Computed values

Within optB88-vdW, TaNbP2 in P-6m2 (remark: doubtful) is found to have a N(E) within ~0.2 eV of EF of 0.181 states/eV per atom.

PbGaLa in P6_3/mmc was studied in PBE, where its N(E) within ~0.2 eV of EF equals 0.354 states/eV per atom.

LiMgPt4 in P-6 (+3.6% biaxial strain in the (0001) plane, other dimensions held) was studied in PBEsol, where its N(E) within ~0.2 eV of EF equals 0.551 states/eV per atom, its strain energy per atom equals 46.56 meV atom⁻¹ and its avg. in-plane stress (+ = tension) equals 12.70 GPa.

YGdO2 in R3m ((0001) biaxial strain, ε = -1%) was studied in PBE (remark: doubtful), where its N(E) within ~0.2 eV of EF equals 0.771 states/eV per atom and its spin polarization ratio near the Fermi energy equals 8.81 %.

Within LDA, Sn2CuAu in P-3m1 is found to have a N(E) within ~0.2 eV of EF of 0.324 states/eV per atom and an average band velocity magnitude at EF of 11.29 10⁵ m/s.

TiCoSi in P-62m was studied in PBEsol, where its N(E) within ~0.2 eV of EF equals 0.725 states/eV per atom.

CaBa3 in Pm-3m was studied in PBE (remark: doubtful), where its N(E) within ~0.2 eV of EF equals 1.859 states/eV per atom and its average band velocity magnitude at EF equals 1.870 10⁵ m/s.

Within rev-vdW-DF2, SnWSe4 in P-6m2 (lattice fixed to that of WSnS4) is found to have a N(E) within ~0.2 eV of EF of 0.387 states/eV per atom.

Within LDA, Co2FeSi6 in P-3m1 is found to have a N(E) within ~0.2 eV of EF of 0.504 states/eV per atom.

Within optB88-vdW, MoW2Nb3 in P3m1 (uniaxial strain ∥ [11-20]: -0.8%) is found to have a N(E) within ~0.2 eV of EF of 0.605 states/eV per atom, a strain energy per atom of 0.662 meV atom⁻¹ and a uniaxial stress (+ tensile, − compressive) of -1.567 GPa.

Within PW91, SnPbSr2O6 in P4/mmm (remark: doubtful) is found to have a N(E) within ~0.2 eV of EF of 0.080 states/eV per atom.

Within PBEsol, Sn2Ag3Ni3 in Pm (+1.6% strain along [100], no Poisson relaxation) is found to have a N(E) within ~0.2 eV of EF of 0.483 states/eV per atom, a strain energy per atom of 1.544 meV atom⁻¹ and a uniaxial stress (+ tensile, − compressive) of 2.122 GPa.

orthorhombic PtSi in Pnma (+3% uniaxial strain along [001]) was studied in SCAN, where its N(E) within ~0.2 eV of EF equals 0.244 states/eV per atom.

Within SCAN, Mn2STe in R-3m (remark: doubtful) is found to have a N(E) within ~0.2 eV of EF of 0.085 states/eV per atom.

Within PBE, CuS in P4_2/mmc is found to have a N(E) within ~0.2 eV of EF of 0.398 states/eV per atom and an average band velocity magnitude at EF of 6.123 10⁵ m/s.

CuNi4Co3 in P4mm (+2% strain along [100], no Poisson relaxation) was studied in PBE, where its N(E) within ~0.2 eV of EF equals 1.253 states/eV per atom, its spin polarization ratio near the Fermi energy equals -72.93 %, its largest local spin magnetic moment μ_spin equals 1.751 Bohr magnetons, its strain energy per atom equals 4.454 meV atom⁻¹ and its uniaxial stress (+ tensile, − compressive) equals 6.245 GPa.